DFT results

Crystal & Space group & Theory & Lattice constant a [Å] & Lattice constant b [Å] & Lattice constant c [Å] & Density [g/cm³] & Mean distance to the nearest neighbour [Å] & Β of the conventional cell [°] \\
\hline
KAgCdSe2 & P2/c & r²SCAN & 7.400 & 5.733 & 7.117 & 4.749 & 2.686 & 104.9 \\